Calculated properties

With DD-r2SCAN, we obtain for a vanadium dopant on a silicon site paired with a hydrogen interstitial defect in 4H-SiC (at the k site of Si, total magnetic moment 1 μ_B for q = -1 and 2 μ_B for q = -2) (remark: such values missed their lab check) a PL band width W(0 K) for electron capture by the -1 state of 0.42 eV and a FWHM at 0 K of the luminescence from hole capture by a centre of charge -2 of 0.42 eV.

With DD-r2SCAN, we obtain for the Si<sub>As</sub>–V<sub>Ga</sub> pair in GaAs (overall spin moment 1 μB when the defect charge is -1, 0 μB when it is -2) (remark: one charge is never the lowest (negative U); such values missed their lab check) a PL band width W(0 K) for electron capture by the -1 state of 0.11 eV and a FWHM at 0 K of the luminescence from hole capture by a centre of charge -2 of 0.08 eV.

With hybrid DFT (HSE06), we obtain for Hf on Al's site in θ-Al2O3 (C2/m) (on the Al site with 6 O neighbours at a mean 1.93 Å, net spin 1 μB at charge 0 and 0 μB at charge -1) (remark: such values missed their lab check) a FWHM at 0 K of the luminescence from hole capture by a centre of charge -1 of 0.74 eV.

With DD-r2SCAN, we obtain for the Mn<sub>B</sub> defect in cubic BN (overall spin moment 4 μB when the defect charge is 0, 5 μB when it is -1) (remark: such values missed their lab check) a PL band width W(0 K) for electron capture by the 0 state of 0.63 eV and a FWHM at 0 K of the luminescence from hole capture by a centre of charge -1 of 0.58 eV.

Calculations on the S<sub>O</sub>–V<sub>Ga</sub> pair in beta-Ga<sub>2</sub>O<sub>3</sub> (C2/m) (with the Ga site 4-coordinated by O (⟨d⟩ = 1.84 Å) and the O site 3-coordinated by Ga (⟨d⟩ = 1.91 Å), net spin moment 1 μ_B at q = -2, 0 μ_B at q = -3) with HISS (remark: one charge is never the lowest (negative U); such values missed their lab check) yield a PL band width W(0 K) for electron capture by the -2 state of 0.52 eV.

Calculations on the Ir<sub>Ti</sub> defect in tetragonal SrTiO<sub>3</sub> (overall spin moment 2 μB when the defect charge is +1, 1 μB when it is 0) with DD-r2SCAN (remark: depends on the cell's size; may include a distortion of the host itself; such values missed their lab check) yield a PL band width W(0 K) for electron capture by the +1 state of 0.55 eV.

With hybrid DFT (HSE06), we obtain for the Co<sub>Y</sub> defect in cubic Y<sub>2</sub>O<sub>3</sub> (6-fold O-coordinated Y site, mean distance 2.28 Å, total magnetic moment 3 μB for q = +1 and 4 μB for q = 0, metastable configuration for q = +1) (remark: the same atoms are lower as another defect; such values missed their lab check) a PL band width W(0 K) for electron capture by the +1 state of 0.55 eV.

With DFT (r2SCAN), we obtain for the Os<sub>Al</sub> defect in AlN (overall spin moment 2 μB when the defect charge is +3, 1 μB when it is +2) (remark: such values missed their lab check) a PL band width W(0 K) for electron capture by the +3 state of 0.45 eV.

With DD-r2SCAN, we obtain for the Si<sub>Hf</sub>–Si<sub>Hf</sub> pair in monoclinic HfO<sub>2</sub> (overall spin moment 1 μB when the defect charge is -1, 0 μB when it is -2) (remark: one charge is never the lowest (negative U); the host also self-traps holes; such values missed their lab check) a FWHM at 0 K of the luminescence from hole capture by a centre of charge -2 of 0.62 eV.

Calculations on the B<sub>Si</sub>–Mn<sub>i</sub> pair in Si (overall spin moment 5 μB when the defect charge is +1, 4 μB when it is 0) with hybrid DFT (HSE06) (remark: such values missed their lab check) yield a PL band width W(0 K) for electron capture by the +1 state of 0.09 eV and a FWHM at 0 K of the luminescence from hole capture by a centre of charge 0 of 0.12 eV.

With DD-r2SCAN, we obtain for the Al<sub>Si</sub>–V<sub>O</sub> pair in alpha-quartz SiO<sub>2</sub> (P3<sub>2</sub>21) (overall spin moment 1 μB when the defect charge is 0, 0 μB when it is -1) (remark: one charge is never the lowest (negative U); such values missed their lab check) a PL band width W(0 K) for electron capture by the 0 state of 0.79 eV and a FWHM at 0 K of the luminescence from hole capture by a centre of charge -1 of 0.75 eV.

Calculations on Bi on Zr's site in monoclinic ZrO2 (P21/c) (net spin 1 μB at charge 0 and 0 μB at charge -1) with HISS (remark: one charge is never the lowest (negative U); the host also self-traps holes; such values missed their lab check) yield a FWHM at 0 K of the luminescence from hole capture by a centre of charge -1 of 0.56 eV.

With DFT (r2SCAN), we obtain for the Sn<sub>Ga</sub>–V<sub>Ga</sub> pair in InGaZnO<sub>4</sub> (P2/m) (ordered-cation model, N↑ − N↓ equivalent to 1 μB at q = -1 and 0 μB at q = -2) (remark: one charge is never the lowest (negative U); such values missed their lab check) a PL band width W(0 K) for electron capture by the -1 state of 0.36 eV.